First-principles data

When AgZnZrHf (space group P4mm) (in the unit cell of HfZrAuAg) is calculated with r2SCAN, the resistivity–mean free path product in the basal plane is 15.70 10⁻¹⁶ Ω m² and the product of resistivity and electron mean free path along the c direction is 57.79 10⁻¹⁶ Ω m². When GaMo<sub>2</sub> (space group I4/mmm) is calculated with r2SCAN, the resistivity–mean free path product in the basal plane is 9.736 10⁻¹⁶ Ω m² and the product of resistivity and electron mean free path along the c direction is 8.475 10⁻¹⁶ Ω m². When VTiN (space group P4/mmm) (in the unit cell of TiTaN) is calculated with PBEsol, the resistivity–mean free path product in the basal plane is 18.58 10⁻¹⁶ Ω m² and the product of resistivity and electron mean free path along the c direction is 18.18 10⁻¹⁶ Ω m². When Zr<sub>2</sub>O (space group P-3m1) is calculated with PBEsol, the resistivity–mean free path product in the basal plane is 24.91 10⁻¹⁶ Ω m² and the product of resistivity and electron mean free path along the c direction is 11.47 10⁻¹⁶ Ω m². When YScZn2 (space group P4/mmm) is calculated with r2SCAN, the resistivity–mean free path product in the basal plane is 11.52 10⁻¹⁶ Ω m². When ZnCuMgSr (space group R3m) is calculated with r2SCAN, the resistivity–mean free path product in the basal plane is 11.50 10⁻¹⁶ Ω m² and the product of resistivity and electron mean free path along the c direction is 19.78 10⁻¹⁶ Ω m². When AlZr (space group P4/mmm) is calculated with WC, the resistivity–mean free path product in the basal plane is 8.389 10⁻¹⁶ Ω m² and the product of resistivity and electron mean free path along the c direction is 13.27 10⁻¹⁶ Ω m². We ran r2SCAN+D3(BJ) on ZrHfO (space group P3m1) and found that its resistivity–mean free path product in the basal plane is 24.33 10⁻¹⁶ Ω m² and its product of resistivity and electron mean free path along the c direction is 12.55 10⁻¹⁶ Ω m².